Simulation summary

ErCoSi2 [Cmcm] by vdW-DF2 (remark: doubtful: it includes the strain energy of another functional's geometry) -> formation energy -0.43 eV per atom
hexagonal YInO3 [P63cm], W_Y (site 2 of 2), sublattice concentration 1/6 by PBEsol (remark: doubtful) -> total spin moment ms of the cell 1.688 μ_B, max. atomic spin moment ms 0.963 μ_B
TiNbMn4 [P-3m1] by MACE-MPA-0 (machine-learned potential) -> bulk modulus 181 GPa
ScOBr, neutral O vacancy in a sheet, 24-atom cell by BLYP -> E_vac − E_VBM 5.00 eV
Co2AlSi2 [P-3m1] by LDA -> D(E) averaged from about 0.4 eV below to about 0.4 eV above EF 0.331 states/eV per atom
TiTaNb6 [Amm2], neutral H_i, 32 atoms per supercell by PBEsol -> D(E) averaged from about 0.4 eV below to about 0.4 eV above EF 1.343 states/eV per atom
CaAlSiN3(1 0 0) slab [P21], 14.7 Å slab by LDA (remark: doubtful: it includes the strain energy of another functional's geometry) -> surface formation energy 1.71 J/m²
Ga3Al2InSb3As3 [P1] by TASK -> reciprocal of the direction-averaged inverse hole effective mass 0.159 m0, median photon energy of the optical transitions 4.586 eV
Ba2CoB2O6(1 0 0) slab [C2/m], 8.3 Å slab by HSE06 (remark: not the ground state) -> surface formation energy 0.62 J/m²
Gd2Ge2O7 [C2/m] by SCAN+rVV10 (remark: doubtful) -> reciprocal of the direction-averaged inverse hole effective mass 2.160 m0
MgBeSi2As3P [P1] by r2SCAN -> volume 20.5 Å3/atom
MgSn4ZnO6, sheet by r2SCAN -> computed widest band gap in the vicinity of the Fermi level 2.739 eV, computed gap between the highest occupied and lowest unoccupied levels 2.739 eV